First-principles data

SrCa3Te2S2 (space group Cmmm) by r²SCAN+D3(BJ)-ATM => hole effective mass mh* harmonically averaged over directions 0.406 mₑ, maximum zone-centre vibrational frequency of the computational cell 268.3 cm⁻¹, ΔE_mix vs. Cmmm SrCa₃S₄ and Cmmm SrCa₃Te₄ 101.8 meV per atom
Li₂In₂SeS₃ (space group C2, monoclinic) by r²SCAN+D4 => hole effective mass mh* harmonically averaged over directions 0.620 mₑ
BaHSI (space group P6₃mc, hexagonal) by MS0 (remark: doubtful) => hole effective mass mh* harmonically averaged over directions 4.513 mₑ
Mg₄HgZnO₆ (space group P-3m1, trigonal) by mBJ => hole effective mass mh* harmonically averaged over directions 1.815 mₑ, median of the energy distribution of optical transitions 10.24 eV
CsGaAsH (space group P3m1, trigonal) by GGA-PBEsol (remark: doubtful: two programs disagree under PBEsol) => hole effective mass mh* harmonically averaged over directions 0.887 mₑ
AsScSeTe₂ (space group R-3m, rhombohedral) by optB88-vdW => hole effective mass mh* harmonically averaged over directions 0.195 mₑ
Rb2AuAs (space group Cmcm) by GGA-PBEsol => hole effective mass mh* harmonically averaged over directions 1.220 mₑ, shear modulus (VRH average) 8.37 GPa, Young's modulus E in the Hill approximation 22.03 GPa, νH 0.316, longitudinal acoustic velocity (polycrystalline average) 2.320 km s⁻¹
K₃TlF₄ (space group Pm-3m, cubic) by DFT-LDA => hole effective mass mh* harmonically averaged over directions 0.507 mₑ
Sc₄Si₃GeO₁₄ (space group Pm, monoclinic) by r²SCAN+rVV10 (remark: doubtful) => hole effective mass mh* harmonically averaged over directions 2.522 mₑ
LiAgGa2Se3Te (space group P1) by GGA-PBEsol => hole effective mass mh* harmonically averaged over directions 0.295 mₑ, shear modulus (VRH average) 17.39 GPa, Young's modulus E in the Hill approximation 46.08 GPa, νH 0.325, longitudinal acoustic velocity (polycrystalline average) 3.611 km s⁻¹
CaSiN2 (space group I-42d) by WC => hole effective mass mh* harmonically averaged over directions 1.274 mₑ
BaGaAs (space group P3m1, trigonal) by mTASK => hole effective mass mh* harmonically averaged over directions 0.335 mₑ
CaMgCd₂O₄ (space group Cmmm, orthorhombic) by r²SCAN (remark: doubtful) => hole effective mass mh* harmonically averaged over directions 0.726 mₑ
SrTiIrGa (space group F-43m, cubic) by r²SCAN => hole effective mass mh* harmonically averaged over directions 0.482 mₑ
Zn2TeSe (space group Cm) by HSE => hole effective mass mh* harmonically averaged over directions 0.386 mₑ, shear modulus (VRH average) 9.94 GPa, Young's modulus E in the Hill approximation 27.35 GPa, maximum zone-centre vibrational frequency of the computational cell 231.2 cm⁻¹, ΔE_mix vs. I4/m ZnSe and I4/m ZnTe 20.82 meV per atom, νH 0.375
CsKPdI3Cl (space group Pm) by HISS => hole effective mass mh* harmonically averaged over directions 0.942 mₑ, shear modulus (VRH average) 4.76 GPa, Young's modulus E in the Hill approximation 12.13 GPa, maximum zone-centre vibrational frequency of the computational cell 277.4 cm⁻¹, ΔE_mix vs. Pmmm CsKPdCl₄ and Pmmm CsKPdI₄ 6.307 meV per atom, νH 0.274
Zn₂AlBiO₆ (space group R3, rhombohedral) by OFR2 => hole effective mass mh* harmonically averaged over directions 2.193 mₑ
InAl₄NAs₄ (space group Imm2, orthorhombic) by MS-B86bl => hole effective mass mh* harmonically averaged over directions 0.229 mₑ
Li₂AlH₅ (space group P4/mmm, tetragonal) by PBEsol+D3(BJ) => hole effective mass mh* harmonically averaged over directions 0.650 mₑ
TlCdSbCl₆ (space group P312, trigonal) by DFT-LDA => hole effective mass mh* harmonically averaged over directions 2.221 mₑ
SrMgTe2 (space group R-3m) by r²SCAN => hole effective mass mh* harmonically averaged over directions 0.345 mₑ
PtTeClF (space group P-1, triclinic) by GAM (remark: doubtful) => hole effective mass mh* harmonically averaged over directions 1.954 mₑ
AlGeTe₃ (space group P-31m, trigonal) by r²SCAN+rVV10 => hole effective mass mh* harmonically averaged over directions 0.320 mₑ
VN₂F₄ (space group P-1, triclinic) by rVV10 (remark: doubtful) => hole effective mass mh* harmonically averaged over directions 7.070 mₑ
ZrPb3O8 (space group C222) by revTPSS (remark: doubtful) => hole effective mass mh* harmonically averaged over directions 2.862 mₑ
MgHgS2 (space group P-4m2) by r²SCAN => hole effective mass mh* harmonically averaged over directions 0.422 mₑ
Mg₄GeSe₂S₃ (space group Cm, monoclinic) by GGA-PBEsol => hole effective mass mh* harmonically averaged over directions 0.184 mₑ, shear modulus (VRH average) 46.51 GPa, Young's modulus E in the Hill approximation 114.6 GPa, maximum zone-centre vibrational frequency of the computational cell 284.8 cm⁻¹, ΔE_mix vs. I4 Mg₄GeS₅ and I4 Mg₄GeSe₅ 8.899 meV per atom, νH 0.232
Ag2SiS3 (space group Cmc21) by r²SCAN => hole effective mass mh* harmonically averaged over directions 0.981 mₑ, maximum zone-centre vibrational frequency of the computational cell 569.4 cm⁻¹
CaBeSi₂N₄ (space group I-4, tetragonal) by HLE17 => hole effective mass mh* harmonically averaged over directions 4.308 mₑ
InAl₂PAs₂ (space group I-4m2, tetragonal) by GGA-PBEsol => hole effective mass mh* harmonically averaged over directions 0.202 mₑ, shear modulus (VRH average) 35.75 GPa, Young's modulus E in the Hill approximation 91.82 GPa, elastic tensor component C11 127.6 GPa, elastic tensor component C12 32.34 GPa
KRbCa₂AsSb (space group P4mm, tetragonal) by DFT-LDA (remark: doubtful) => hole effective mass mh* harmonically averaged over directions 1.251 mₑ
K₂NaLiZn₂O₄ (space group Cm, monoclinic) by GGA-PBEsol (remark: doubtful) => hole effective mass mh* harmonically averaged over directions 1.244 mₑ